Relaxed structures from a DFT study of the gas-phase abstraction Co(EtCp)2 + CH3 → Co(cyclo[C(CHCH3)CHCHCHCH])(EtCp) + CH4

They can include metastable forms and fragments. Learned potentials proposed many of the starting structures.

A free molecule (14 C, 1 Co and 17 H atoms, triplet), relaxed in ωB97X-D3(BJ):
32
pbc="F F F"
Co 0.731 0.062 -0.636
C 0.709 -0.971 3.071
H 1.595 -1.612 3.206
H 1.054 0.031 2.77
H 0.213 -0.879 4.049
C -0.246 -1.549 2.029
H -0.585 -2.549 2.352
H -1.152 -0.922 1.971
C 0.343 -1.659 0.646
C 1.727 -1.583 0.283
H 2.564 -1.458 0.968
C 1.822 -1.731 -1.137
H 2.742 -1.731 -1.722
C 0.505 -1.915 -1.648
H 0.239 -2.049 -2.696
C -0.398 -1.875 -0.553
H -1.484 -1.952 -0.612
C -0.386 1.172 -3.231
H 0.323 0.685 -3.917
H -1.232 0.487 -3.077
H -0.769 2.079 -3.733
C 0.282 1.525 -1.926
H 1.211 2.108 -2.014
C -0.429 1.693 -0.707
C -1.79 1.282 -0.365
H -2.494 0.818 -1.056
C -2.001 1.566 0.96
H -2.915 1.363 1.521
C -0.798 2.151 1.516
H -0.676 2.47 2.553
C 0.153 2.244 0.529
H 1.144 2.696 0.606

A free molecule (14 C, 1 Co and 17 H atoms, singlet), relaxed in ωB97X-D3(BJ):
32
pbc="F F F"
Co -0.074 0.232 0.737
C 0.629 -1.797 -2.487
H 0.056 -2.726 -2.343
H -0.086 -0.962 -2.536
H 1.138 -1.87 -3.461
C 1.639 -1.584 -1.362
H 2.253 -0.693 -1.571
H 2.337 -2.439 -1.33
C 1.026 -1.423 0.004
C -0.313 -1.787 0.413
H -1.077 -2.225 -0.228
C -0.45 -1.519 1.801
H -1.35 -1.672 2.396
C 0.748 -0.897 2.243
H 0.95 -0.53 3.248
C 1.667 -0.875 1.132
H 2.671 -0.451 1.145
C -3.019 0.77 0.797
H -2.986 0.351 -0.219
H -3.781 1.569 0.81
H -3.367 -0.025 1.474
C -1.67 1.288 1.233
H -1.623 1.626 2.276
C -0.762 1.947 0.333
C 0.57 2.231 0.814
H 0.789 2.636 1.804
C 1.465 2.295 -0.339
H 2.498 2.646 -0.314
C 0.796 1.793 -1.419
H 1.188 1.67 -2.431
C -0.538 1.392 -0.979
H -1.325 1.028 -1.641
